a shorted capacitor of polar (Pca21) Hf0.5Zr0.5O2 (001) between W(110) electrodes, 8 cation planes thick, ordered alloy, bcc W strained to fit the film, abrupt single-domain model, polarization counted from cubic fluorite, with Sr in place of all the outermost cations and 1 O removed for each outermost cation at its top interface, at the top electrode by PBEsol on r²SCAN+rVV10 geometries (remark: the same calculation in r2SCAN+rVV10 missed its lab check; includes any change in the interface's bonding) => electron barrier change ΔΦ_n upon polarization switching (away from the electrode minus toward it) -1.45 eV
orthorhombic (Pca2_1) Hf0.5Zr0.5O2(001) ferroelectric capacitor with Ti-terminated TiN(111) electrodes at zero bias, 8 cation planes thick, ordered alloy, rock-salt TiN strained to fit the film, abrupt single-domain model, polarization counted from cubic fluorite, with Mo in place of the metal of the electrode's first plane at its top interface, at the top electrode by PBEsol on r²SCAN+rVV10 geometries (remark: the same calculation in r2SCAN+rVV10 missed its lab check; includes any change in the interface's bonding) => electron barrier change ΔΦ_n upon polarization switching (away from the electrode minus toward it) -0.54 eV